First-principles data

formula & space group & system & theory & result \\
\hline
FeNbPd14 & P4/mmm, no. 123 & neutral vacant palladium site (site 3 of 5), 32-atom supercell & DFT-PBEsol & electronic density of states near the Fermi level (within about 0.4 eV) 1.073 states/eV per atom; degree of spin polarisation around E$_{F}$ -10.87 %; maximum atom-resolved spin moment 3.316 Bohr magnetons \\
TaVSi2P2 & P4mm & - & DFT-HSE06 & electronic density of states near the Fermi level (within about 0.4 eV) 0.160 states/eV per atom \\
MAX-phase InNZr$_{2}$ & - & carbon substitutional on nitrogen, 1 in 8 & r2SCAN+SOC & electronic density of states near the Fermi level (within about 0.4 eV) 0.387 states/eV per atom \\
Ni$_{2}$PdSc$_{4}$Zn & R$\bar{3}$m & titanium substitutional on scandium (next to 4 Ni, 1 Pd and 3 Zn), 1 in 16 & BEEF-vdW & electronic density of states near the Fermi level (within about 0.4 eV) 0.806 states/eV per atom \\
rock-salt ScS & Fm-3m & Cu substituting for Sc, 1 in 16 & DFT-HSE06 & electronic density of states near the Fermi level (within about 0.4 eV) 0.384 states/eV per atom \\
HfNi$_{2}$Si$_{2}$ & I4/mmm & - & TM & electronic density of states near the Fermi level (within about 0.4 eV) 0.563 states/eV per atom \\
Ga$_{8}$Pt$_{6}$Si & R$\bar{3}$ & - & N12 & electronic density of states near the Fermi level (within about 0.4 eV) 0.227 states/eV per atom \\
CaLa2Pt2 & P4/mbm & neutral La vacancy, 30-atom cell & DFT-HSE06 & electronic density of states near the Fermi level (within about 0.4 eV) 0.587 states/eV per atom \\
hcp Y & P63/mmc & Zr substituting for Y, 1 in 36 & DFT-r2SCAN & electronic density of states near the Fermi level (within about 0.4 eV) 1.596 states/eV per atom \\
Mg4Co3RhSi2 & Amm2 & - & DFT (LDA) & electronic density of states near the Fermi level (within about 0.4 eV) 0.556 states/eV per atom \\
AuNSr$_{6}$ & C2/m & neutral vacant nitrogen site, 32-atom cell & DFT-PBEsol & electronic density of states near the Fermi level (within about 0.4 eV) 0.816 states/eV per atom \\
AsLa$_{8}$Si$_{5}$ & I$\bar{4}$ & neutral boron interstitial, 28-atom cell & DFT-HSE06 & electronic density of states near the Fermi level (within about 0.4 eV) 0.457 states/eV per atom \\
BaMgGa & P4/nmm & Ag substituting for Mg, 1 in 8 & DFT-r2SCAN & electronic density of states near the Fermi level (within about 0.4 eV) 0.699 states/eV per atom \\
SbSe$_{3}$Te$_{4}$Y$_{8}$ & R$\bar{3}$m & phosphorus substitutional on tellurium (site 1 of 2), 1 in 8 & HISS & electronic density of states near the Fermi level (within about 0.4 eV) 0.352 states/eV per atom \\
Al$_{4}$C$_{5}$Zr$_{2}$ & R$\bar{3}$m & - & MS-PBEl & electronic density of states near the Fermi level (within about 0.4 eV) 0.157 states/eV per atom \\
AuCu$_{14}$Rh & Amm2 & neutral gold-on-copper antisite (site 1 of 7), 48-atom cell & SG4 & electronic density of states near the Fermi level (within about 0.4 eV) 0.392 states/eV per atom \\
A15 AuTi$_{3}$ & - & - & rev-vdW-DF2 & electronic density of states near the Fermi level (within about 0.4 eV) 1.114 states/eV per atom \\
Al$_{9}$Pd$_{13}$ & P$\bar{3}$m1 & tin substitutional on aluminum (site 1 of 3), 1 in 18 & r2SCAN+rVV10 & electronic density of states near the Fermi level (within about 0.4 eV) 0.294 states/eV per atom \\
Nb2C & P-3m1 & Zr substituting for Nb, 1 in 18 & DFT (LDA) & electronic density of states near the Fermi level (within about 0.4 eV) 0.556 states/eV per atom \\
BiInMg & Pnma & neutral indium-on-bismuth antisite, 24-atom cell & DFT-r2SCAN & electronic density of states near the Fermi level (within about 0.4 eV) 0.306 states/eV per atom \\
Ir$_{3}$Pt$_{3}$V$_{2}$ & P$\bar{6}$m2 & neutral platinum-on-vanadium antisite (site 2 of 2), 24-atom cell & DFT-r2SCAN & electronic density of states near the Fermi level (within about 0.4 eV) 0.905 states/eV per atom \\
C$_{4}$NbTa$_{2}$Ti & P4/mmm & neutral titanium-on-tantalum antisite, 32-atom cell & rMS-RPBEl & electronic density of states near the Fermi level (within about 0.4 eV) 0.307 states/eV per atom \\
ScRu2RhGa4 & R-3m & In substituting for Ga (next to 6 Ga, 1 Rh, 4 Ru and 3 Sc), 1 in 16 & r2SCAN-L & electronic density of states near the Fermi level (within about 0.4 eV) 0.405 states/eV per atom \\
C$_{5}$Mo$_{2}$Si$_{2}$Ti & R3m & vanadium substitutional on titanium, 1 in 4 & BEEF-vdW & electronic density of states near the Fermi level (within about 0.4 eV) 0.385 states/eV per atom \\
ordered ScSe$_{0.75}$S$_{0.25}$ & Cmmm & - & HSEsol & electronic density of states near the Fermi level (within about 0.4 eV) 0.400 states/eV per atom \\
Ag$_{3}$GaTe$_{4}$ & I$\bar{4}$2m & neutral boron interstitial, 32-atom cell & DFT-r2SCAN & electronic density of states near the Fermi level (within about 0.4 eV) 0.476 states/eV per atom \\
Rh$_{3}$Ti & P6$_{3}$/mmc & ruthenium substitutional on rhodium, 1 in 18 & DFT-HSE06 & electronic density of states near the Fermi level (within about 0.4 eV) 0.586 states/eV per atom \\
AlSr$_{3}$Zn$_{3}$ & P$\bar{1}$ & neutral zinc-on-strontium antisite (7-fold site), 28-atom cell & DFT-PBEsol & electronic density of states near the Fermi level (within about 0.4 eV) 0.673 states/eV per atom \\
Co$_{2}$FeNb$_{3}$Ti$_{6}$ & Cmmm & - & AM05 & electronic density of states near the Fermi level (within about 0.4 eV) 0.995 states/eV per atom; degree of spin polarisation around E$_{F}$ 0.57 %; maximum atom-resolved spin moment 0.370 Bohr magnetons \\
In$_{6}$Pd$_{4}$Sr & I$\bar{4}$2m & - & DFT-PBEsol & electronic density of states near the Fermi level (within about 0.4 eV) 0.444 states/eV per atom \\
InMoO$_{4}$ & P2$_{1}$/c & - & DFT-PBEsol & electronic density of states near the Fermi level (within about 0.4 eV) 0.414 states/eV per atom; degree of spin polarisation around E$_{F}$ 19.14 %; maximum atom-resolved spin moment 0.358 Bohr magnetons \\
O$_{2}$SnV & R$\bar{3}$m & lead substitutional on tin, 25% Pb & DFT-HSE06 & electronic density of states near the Fermi level (within about 0.4 eV) 0.108 states/eV per atom; degree of spin polarisation around E$_{F}$ 6.23 %; net spin magnetization integrated over the cell 7.984 Bohr magnetons; maximum atom-resolved spin moment 1.701 Bohr magnetons \\